Calculations on FeCo2Ni [P4mm] (on the lattice of FeCo2Pd) with revPBE yield an electronic density of states near the Fermi level (within about 0.2 eV) of 0.945 states/eV per atom, a mean Fermi speed of 3.106 10⁵ m/s, a spin polarisation of the electronic states near the Fermi level of -62.84 % and a max. atomic spin moment ms of 2.800 μB.

With DFT-PBE, we obtain for Ti3In2Ga3 [P-6m2] an electronic density of states near the Fermi level (within about 0.2 eV) of 0.796 states/eV per atom.

Calculations on CuWO3 [Pm-3m] (on the lattice of LiWO3) with DFT-PBE yield an electronic density of states near the Fermi level (within about 0.2 eV) of 0.233 states/eV per atom.

With DFT (LDA), we obtain for ordered Zr0.25Ti0.75Si [Pm] (at 2 GPa) an electronic density of states near the Fermi level (within about 0.2 eV) of 0.295 states/eV per atom.

Calculations on Hf2Zr3Pb [P-6m2] (on the lattice of Hf2Zr3Ga) with DFT (LDA) yield an electronic density of states near the Fermi level (within about 0.2 eV) of 0.734 states/eV per atom.

With DFT-PBE, we obtain for Pt2PdNiSi4 [Pm] an electronic density of states near the Fermi level (within about 0.2 eV) of 0.277 states/eV per atom.

With r2SCAN+rVV10, we obtain for CoHfF6 [Fm-3m] (remark: doubtful: the run may have ended in a false, metastable or unconverged electronic or spin state) an electronic density of states near the Fermi level (within about 0.2 eV) of 0.971 states/eV per atom.

With DFT-PBEsol, we obtain for Cu (copper) an electronic density of states near the Fermi level (within about 0.2 eV) of 0.297 states/eV per atom and a mean Fermi speed of 10.96 10⁵ m/s.

Calculations on AgWO3 [Pm-3m] with DFT-PBE yield an electronic density of states near the Fermi level (within about 0.2 eV) of 0.223 states/eV per atom, a G_Hill of 67.43 GPa, a Young's modulus E in the Hill approximation of 183.9 GPa, a second-order elastic constant C11 of 424.8 GPa, a second-order elastic constant C12 of 124.2 GPa and a second-order elastic constant C44 of 36.76 GPa.

Calculations on NaSmS2 [P4/mmm] (-0.8% biaxial strain in the (001) plane) with DFT-PBE yield an electronic density of states near the Fermi level (within about 0.2 eV) of 1.640 states/eV per atom, a mean Fermi speed of 0.805 10⁵ m/s, a spin polarisation of the electronic states near the Fermi level of 99.49 %, a max. atomic spin moment ms of 5.165 μB, a strain energy of 1.436 meV per atom and a mean biaxial stress (tension positive) of -1.063 GPa.

Calculations on beta-cobalt aluminide (+4.5% uniaxial strain along [111]) with DFT-r2SCAN yield an electronic density of states near the Fermi level (within about 0.2 eV) of 0.393 states/eV per atom and a mean Fermi speed of 3.230 10⁵ m/s.

With DFT-PBE, we obtain for B1 zirconium carbide an electronic density of states near the Fermi level (within about 0.2 eV) of 0.154 states/eV per atom and a mean Fermi speed of 5.616 10⁵ m/s.

Calculations on LiIn3 [Pm-3m] (on the lattice of YIn3) with PW91 (remark: doubtful) yield an electronic density of states near the Fermi level (within about 0.2 eV) of 0.491 states/eV per atom and a mean Fermi speed of 10.27 10⁵ m/s.

With DFT-r2SCAN, we obtain for NbRuCuAl [Pmmm] (+2.4% biaxial strain in the (001) plane, other dimensions held) an electronic density of states near the Fermi level (within about 0.2 eV) of 0.468 states/eV per atom, a mean Fermi speed of 5.259 10⁵ m/s, a strain energy of 24.21 meV per atom and a mean biaxial stress (tension positive) of 10.70 GPa.

Calculations on Fe4Co3Ni [I4/mmm] (-2.4% biaxial strain in the (100) plane) with rVV10 yield an electronic density of states near the Fermi level (within about 0.2 eV) of 1.047 states/eV per atom, a spin polarisation of the electronic states near the Fermi level of -73.96 % and a max. atomic spin moment ms of 2.674 μB.

Calculations on CaPd [Pm-3m] (on the lattice of CaHg) with DFT-r2SCAN yield an electronic density of states near the Fermi level (within about 0.2 eV) of 0.373 states/eV per atom.

With DFT-PBE, we obtain for a free-standing 2D crystal of CoNiO4 (+2% uniaxial strain along a shortest lattice vector) an electronic density of states near the Fermi level (within about 0.2 eV) of 0.429 states/eV per atom, a spin polarisation of the electronic states near the Fermi level of -92.68 % and a max. atomic spin moment ms of 0.766 μB.

With DFT-r2SCAN, we obtain for CeRu2Si2 [I4/mmm] (remark: doubtful) an electronic density of states near the Fermi level (within about 0.2 eV) of 1.075 states/eV per atom.

Calculations on NiCu3 [Cmmm] with DFT-PBE yield an electronic density of states near the Fermi level (within about 0.2 eV) of 0.514 states/eV per atom and a mean Fermi speed of 4.826 10⁵ m/s.

With DFT-PBE, we obtain for Mn6NiAlC2 [P4/mmm] an electronic density of states near the Fermi level (within about 0.2 eV) of 0.869 states/eV per atom, a spin polarisation of the electronic states near the Fermi level of -10.53 % and a max. atomic spin moment ms of 2.457 μB.

With DFT (LDA), we obtain for NaAg2BN2 [I4/mmm] an electronic density of states near the Fermi level (within about 0.2 eV) of 0.174 states/eV per atom.

Calculations on MoReSe3Te [P3m1] (at 3 GPa) with DFT-r2SCAN yield an electronic density of states near the Fermi level (within about 0.2 eV) of 0.365 states/eV per atom, a spin polarisation of the electronic states near the Fermi level of 75.54 % and a max. atomic spin moment ms of 0.955 μB.

Calculations on WC-type tungsten mononitride (+1.2% biaxial strain in the (0001) plane) with DFT-r2SCAN yield an electronic density of states near the Fermi level (within about 0.2 eV) of 0.491 states/eV per atom, a mean Fermi speed of 7.248 10⁵ m/s, a strain energy of 5.368 meV per atom and a mean biaxial stress (tension positive) of 7.462 GPa.

With DFT-PBE, we obtain for HgSbSe2 [P3m1] an electronic density of states near the Fermi level (within about 0.2 eV) of 0.631 states/eV per atom and a mean Fermi speed of 2.560 10⁵ m/s.

With PBE+SOC, we obtain for CuGeSb2S5 [P3m1] an electronic density of states near the Fermi level (within about 0.2 eV) of 0.463 states/eV per atom.

Calculations on Co2Cu3 [R-3m] with DFT-PBEsol yield an electronic density of states near the Fermi level (within about 0.2 eV) of 0.892 states/eV per atom, a spin polarisation of the electronic states near the Fermi level of -60.79 % and a max. atomic spin moment ms of 1.531 μB.

Calculations on AlBSb2 [R3m] with LDA (VWN) (remark: doubtful) yield an electronic density of states near the Fermi level (within about 0.2 eV) of 0.051 states/eV per atom.

Calculations on TiSi [Cmmm] (+1.6% uniaxial strain along [001]) with DFT (LDA) yield an electronic density of states near the Fermi level (within about 0.2 eV) of 0.540 states/eV per atom, a strain energy of 1.979 meV per atom and an axial stress under uniaxial loading (tensile positive) of 2.936 GPa.

Calculations on HfZr3Si4 [Pm] with DFT-PBEsol yield an electronic density of states near the Fermi level (within about 0.2 eV) of 0.246 states/eV per atom.

With DFT-PBEsol, we obtain for a free-standing 2D crystal of In2Te3 (indium(III) telluride) an electronic density of states near the Fermi level (within about 0.2 eV) of 0.394 states/eV per atom.

Calculations on NaMg4Sc [F-43m] (+2.4% uniaxial strain along [111]) with DFT-PBE yield an electronic density of states near the Fermi level (within about 0.2 eV) of 0.880 states/eV per atom.

Calculations on IrCoNi2Si4 [Pm] (+2.4% biaxial strain in the (001) plane, other dimensions held) with DFT-PBEsol yield an electronic density of states near the Fermi level (within about 0.2 eV) of 0.364 states/eV per atom, a strain energy of 19.24 meV per atom and a mean biaxial stress (tension positive) of 9.979 GPa.